Computed values

With PBEsol+DMFT, we obtain for NiPtGe in F-43m a maximum long-time d-shell magnetic moment in the paramagnetic phase of 0.083 Bohr magnetons, a maximum instantaneous local moment of a d shell of 0.977 Bohr magnetons and a ratio of the quasiparticle effective mass to the band mass of 1.250.

Calculations on Pd2Au7 in P-31m with PBEsol+DMFT yield a maximum long-time d-shell magnetic moment in the paramagnetic phase of 0.018 Bohr magnetons, a maximum instantaneous local moment of a d shell of 0.607 Bohr magnetons and a ratio of the quasiparticle effective mass to the band mass of 1.015.

With PBEsol+DMFT, we obtain for CaPdCoP2 in F222 a maximum long-time d-shell magnetic moment in the paramagnetic phase of 0.666 Bohr magnetons, a maximum instantaneous local moment of a d shell of 1.484 Bohr magnetons and a ratio of the quasiparticle effective mass to the band mass of 1.964.

With PBEsol+DMFT, we obtain for TiPt2O6 in P-31m (on the lattice of HfPt2O6) a maximum long-time d-shell magnetic moment in the paramagnetic phase of 0.028 Bohr magnetons and a maximum instantaneous local moment of a d shell of 1.137 Bohr magnetons.

With PBEsol+DMFT, we obtain for RhCo4 in R-3m a maximum long-time d-shell magnetic moment in the paramagnetic phase of 0.854 Bohr magnetons, a maximum instantaneous local moment of a d shell of 1.660 Bohr magnetons and a ratio of the quasiparticle effective mass to the band mass of 2.277.

With PBEsol+DMFT, we obtain for V2BC in Amm2 (on the lattice of Ti2BC) a maximum long-time d-shell magnetic moment in the paramagnetic phase of 0.174 Bohr magnetons, a maximum instantaneous local moment of a d shell of 1.823 Bohr magnetons and a ratio of the quasiparticle effective mass to the band mass of 1.257.

With PBEsol+DMFT, we obtain for Rb3NbSeTe3 in R3m ((0001) biaxial strain, ε = -2.4%) a maximum long-time d-shell magnetic moment in the paramagnetic phase of 0.000 Bohr magnetons and a maximum instantaneous local moment of a d shell of 1.696 Bohr magnetons.

Calculations on PrMn2Ge2 in I4/mmm with PBEsol+DMFT yield a maximum long-time d-shell magnetic moment in the paramagnetic phase of 2.297 Bohr magnetons and a maximum instantaneous local moment of a d shell of 2.845 Bohr magnetons.

With PBEsol+DMFT, we obtain for CaNi3 in R-3m a maximum long-time d-shell magnetic moment in the paramagnetic phase of 0.245 Bohr magnetons, a maximum instantaneous local moment of a d shell of 1.004 Bohr magnetons and a ratio of the quasiparticle effective mass to the band mass of 1.894.

Calculations on Co3Ag2Ni3 in P3m1 with PBEsol+DMFT yield a maximum long-time d-shell magnetic moment in the paramagnetic phase of 1.097 Bohr magnetons, a maximum instantaneous local moment of a d shell of 1.703 Bohr magnetons and a ratio of the quasiparticle effective mass to the band mass of 2.573.

Calculations on SrCrGe in P4/nmm with PBEsol+DMFT (remark: not the ground state) yield a maximum long-time d-shell magnetic moment in the paramagnetic phase of 3.399 Bohr magnetons and a maximum instantaneous local moment of a d shell of 3.674 Bohr magnetons.

Calculations on HfVN2 in I41/amd with PBEsol+DMFT (remark: not the ground state) yield a maximum long-time d-shell magnetic moment in the paramagnetic phase of 2.429 Bohr magnetons and a maximum instantaneous local moment of a d shell of 2.693 Bohr magnetons.

With PBEsol+DMFT, we obtain for NiCuPb2 in P-3m1 (constrained to the NiCuSb2 lattice) a maximum long-time d-shell magnetic moment in the paramagnetic phase of 0.052 Bohr magnetons, a maximum instantaneous local moment of a d shell of 0.954 Bohr magnetons and a ratio of the quasiparticle effective mass to the band mass of 1.149.

With PBEsol+DMFT, we obtain for SrMo2SiGeC in P4mm a maximum long-time d-shell magnetic moment in the paramagnetic phase of 0.182 Bohr magnetons, a maximum instantaneous local moment of a d shell of 1.730 Bohr magnetons and a ratio of the quasiparticle effective mass to the band mass of 1.155.

With PBEsol+DMFT, we obtain for Ba2TiTaO6 in P4/mmm a maximum long-time d-shell magnetic moment in the paramagnetic phase of 0.231 Bohr magnetons, a maximum instantaneous local moment of a d shell of 1.246 Bohr magnetons and a ratio of the quasiparticle effective mass to the band mass of 1.306.

With PBEsol+DMFT, we obtain for Zr2Fe2Al in Immm (-3% uniaxial strain along [100]) a maximum long-time d-shell magnetic moment in the paramagnetic phase of 0.326 Bohr magnetons, a maximum instantaneous local moment of a d shell of 1.805 Bohr magnetons and a ratio of the quasiparticle effective mass to the band mass of 1.276.